{"formula": "a rearranged form of fluorinated wurtzite ZnO(10-10), with F, after adsorbing 4.5 HF per nm²", "case": "1.34 nm² cell", "xc": "r2SCAN+rVV10", "remark": "a rebuilt layer, which a real surface needn't reach; from a provisional projection", "average ICOHP of the intact O–Zn back bonds before surface modification (lifted surface O bonded to 1 added H) [eV]": -1.99, "post-modification average ICOHP of the intact back-bonds to Zn from a raised surface O coordinated to 1 added H [eV]": -2.14}